Calculated properties

At the r2SCAN level, CaTcIrSi2 (space group I-4m2) shows a CIELAB lightness of 74, a CIELAB a* of 0.00, a b* value of 5 and a metric chroma C*ab of 5. According to r2SCAN, La5Au4In (space group P4/mmm) has a CIELAB lightness of 83, a CIELAB a* of -5, a b* value of 9 and a metric chroma C*ab of 11. According to r2SCAN, Ga4PtPd3Ba2 (space group P-4m2) has a CIELAB lightness of 83, a CIELAB a* of -2, a b* value of 11 and a metric chroma C*ab of 12. According to r²SCAN+rVV10, Al2RbBr8 (space group C2/m) has a CIELAB lightness of 35, a CIELAB a* of 25, a b* value of 10 and a metric chroma C*ab of 27.